Calculated properties

GaAl4As4Sb [I-4m2] by MS-PBEl -> V/N 24.6 Å^3/atom
V2MoAl [Ama2] by PBEsol -> heat of formation -0.20 eV per atom
Bi2SO6 [Ccce] by PBEsol -> lowest optical-branch frequency at the BZ center (negative for an imaginary mode) 43.54 cm-1, ε∞ (isotropic average) 5.260, long-wavelength refractive index n∞ averaged over polarisation directions 2.293
HfMg₂O₆Ti [R3] by rSCAN -> heat of formation -3.40 eV per atom
Ga₂N₄SnZn [Pmm2] by PET-OMat-S (machine-learned potential) -> V/N 12.9 Å^3/atom
SY₂ [P6₃mc], constrained to the Sc₂S lattice by HSE06 -> computed electronic band gap 0.00 eV
AgMoZr₂ [P4/mmm] by SevenNet-l3i5 (machine-learned potential) (remark: doubtful: it relaxed to a cell whose proportions differ from the given one's by over 8%) -> compression modulus 114 GPa
Sc2CoAg [P4/mmm] by PBEsol+DMFT -> maximum long-time d-shell magnetic moment in the paramagnetic phase 0.435 μB, maximum instantaneous local moment of a d shell 1.489 μB, effective mass enhancement 1.432
KSe₂Y [R3m] by PBEsol -> V/N 28.3 Å^3/atom
AlAs₂Ga₂Sb [C222] by BEEF-vdW -> computed electronic band gap 0.00 eV
GeHgS [P3m1], (0001) plane strained biaxially by +2.4% by r2SCAN+rVV10 -> a-axis length 3.521 Å, cell parameter along the c axis 7.124 Å, density 6.629 g/cc, average distance from each atom to its closest neighbor 2.772 Å, distance from germanium to the closest atom in its first coordination shell 2.428 Å, longest Ge–neighbour distance in the first coordination sphere 2.428 Å
Ba₂CuHg [R3m] by r2SCAN -> V/N 40.7 Å^3/atom
Hf₂PtS₄Se₂ [P3m1] by rVV10 -> V/N 22.7 Å^3/atom
CdLiNaO₂ [P3m1], (11-20) plane strained biaxially by -3% by r2SCAN+D4 -> computed lowest direct band-gap energy E_dir 1.543 eV
BGa₃N₂P₂ [P-4m2] by MACE-MPA-0 (machine-learned potential) -> V/N 13.8 Å^3/atom
FeRuSi₈ [Cmmm] by HSE06 -> average DOS within approximately ±0.2 eV of the Fermi level 0.266 states/eV per atom
LaS₂Sc [P4/mmm] by SOGGA11 (remark: without LO-TO splitting) -> highest phonon wavenumber at q = 0 (without LO–TO splitting) 385 cm-1
Sn3PbS3Se [Pmmm] by r2SCAN+SOC -> V/N 25.5 Å^3/atom
AlNiZn [Imma] by r2SCAN -> average DOS within approximately ±0.2 eV of the Fermi level 0.343 states/eV per atom
Ga₆InP₇ [Imm2] by PBEsol (remark: without LO-TO splitting) -> highest phonon wavenumber at q = 0 (without LO–TO splitting) 381 cm-1
F₅Fr₂NbO [I4mm], -3% uniaxial deformation along [100] by r2SCAN+rVV10 -> elastic strain energy 0.983 meV per atom, σ_uniaxial (tensile > 0) -0.529 GPa
AuBaTe₃Y [Cmcm] by MACE-MPA-0 (machine-learned potential) -> arithmetic mean of the Voigt and Reuss shear moduli 14.46 GPa, Hill Young's modulus EH 38.06 GPa, νH 0.316, vL (polycrystal) 2.793 km s⁻¹, polycrystalline transverse sound velocity 1.448 km s⁻¹, Debye temperature from elastic wave velocities 151.4 K
ordered Sn₀.₅Ge₀.₅ [P-3m1], under 1 GPa by optB88-vdW -> average DOS within approximately ±0.2 eV of the Fermi level 0.226 states/eV per atom, average Fermi velocity 4.120 10⁵ m/s
AsCl₅Cs₂ [I4mm], constrained to the Fr₂AsCl₅ lattice by r2SCAN (remark: without LO-TO splitting) -> highest phonon wavenumber at q = 0 (without LO–TO splitting) 366 cm-1